Simulation summary

| Compound | Symmetry | Theory | Modulus of rigidity (G) [GPa] | Young's modulus [GPa] | Lateral contraction ratio ν | Density ρ [g/cc] | Modulus of hydrostatic compression [GPa] | Universal anisotropy factor AU |
|---|---|---|---|---|---|---|---|---|
| La1 O5 Si1 Ti1 | C2/c | r²SCAN+U | 49.8 | 134 | 0.34 | 4.91 | 138 | 4.2 |
| PdPt3Se8 | R-3m | r²SCAN+rVV10 | 20.5 | 52.7 | 0.28 | 8.12 | 29.0 | 5.5 |
| Ag3 Ga1 Pd4 | I4/mmm | DFT-r2SCAN | 36.7 | 101 | 0.38 | 10.9 | 144 | 4.2 |
| Ag1 Cu3 Mn4 O12 | Im-3 | r²SCAN+U | 99.0 | 256 | 0.29 | 6.30 | 208 | 0.00 |
| Ge1 Mn2 Zn1 | P4/mmm | DFT-r2SCAN | 66.1 | 161 | 0.22 | 7.32 | 96.4 | 0.11 |
| Cu12 Ge1 Zn3 | P4/mmm | DFT-r2SCAN | 51.0 | 137 | 0.35 | 8.91 | 148 | 1.9 |
| Ca1 Mn4 O8 | C2/m | r²SCAN+U | 50.5 | 127 | 0.25 | 3.80 | 77.8 | 2.8 |
| Pb1 Yb1 Zn1 | P6_3mc | DFT-r2SCAN | 33.7 | 83.0 | 0.23 | 10.3 | 50.6 | 0.39 |
| brannerite-type CoV2O6 | - | r²SCAN+U | 38.9 | 95.9 | 0.23 | 4.24 | 28.9 | 5.3 |
| Co3 O14 P4 | P2_1/c | r²SCAN+U | 51.0 | 122 | 0.20 | 3.57 | 65.6 | 0.40 |
| La1 Pt2 Sb2 | P2_1/m | DFT-r2SCAN | 30.5 | 84.1 | 0.38 | 11.1 | 115 | 0.27 |
| ordered Sr0.8Ca0.2S | I4/mmm | r²SCAN+rVV10 | 37.2 | 91.3 | 0.23 | 3.46 | 55.7 | 0.53 |
| Ni8Ge2B3 | Pmmn | DFT-r2SCAN | 91.4 | 240 | 0.32 | 8.40 | 216 | 0.46 |
| wadeite-type K2SnSi3O9 | - | DFT-r2SCAN | 45.1 | 114 | 0.26 | 3.43 | 77.5 | 0.27 |
| Pd6 Y1 Zr1 | P4/mmm | DFT-r2SCAN | 74.9 | 194 | 0.30 | 10.3 | 159 | 0.20 |
| B2 Os2 Sm1 | Fddd | DFT-r2SCAN | 65.1 | 177 | 0.36 | 12.4 | 208 | 0.91 |